Formula; Symmetry; System; Theory; Remark; Calculated band gap Eg [eV]
ZrTiMoCu; F-43m; -; LDA; -; 0.00
WSCl4; P-1; -; MVS; -; 2.27
VSe; P6_3/mmc; (0001) plane strained biaxially by -2.4%; HSE06; "not the ground state; doubtful"; 1.39
Zr4PdAu; Cmmm; -; HSE06; -; 0.00
TaIrPtNi; I-4m2; -; PBEsol+DMFT; -; 0.00
Ca2MgSe3; P-3m1; -; evGW0@r2SCAN; -; 4.15
KRbMg2Bi2; P4mm; -; evGW0@r2SCAN; -; 1.23
BaMg2As2; C2/m; -; HSE06; -; 1.68